First-principles data

| compound | symmetry | system | functional | remark | result |
|---|---|---|---|---|---|
| 4H-SiC | P63mc | Si on C's site next to interstitial H, 4H polytype, charge 0, spin 1/2, on the hexagonal site of C, about Cs symmetry, nucleus: C with 4 Si at 1.87 to 1.89 Å, 3.61 Å from the atom with the most spin | r²SCAN on HSE06 geometries | this charge is never the stable one; in a test radical the isotropic part was over 25% off the all-electron value | isotropic ¹³C hyperfine coupling constant 43.0 MHz; anisotropic ¹³C HFC A_aniso (A∥ = A_iso + 2A_aniso) 4.18 MHz |
| cubic C | Fd-3m | Mg_{C} center, charge 0, spin 1, about C3v symmetry, nucleus: C with 3 C at 1.48 to 1.49 Å and 1 Mg at 1.86 Å, with the most spin, mean of 3 alike | HSE06 | - | isotropic ¹³C hyperfine coupling constant 31.4 MHz; anisotropic ¹³C HFC A_aniso (A∥ = A_iso + 2A_aniso) 25.9 MHz; local spin population from Voronoi analysis 0.416 electrons; site-projected net spin of s character (PAW sphere) 0.018 electrons; site-projected net spin of p character (PAW sphere) 0.279 electrons |